Calculated properties

At the HSE12s level, the (001) surface of TlI3 (space group Pnma) (9.6 Å film) shows an electron affinity of 4.14 eV.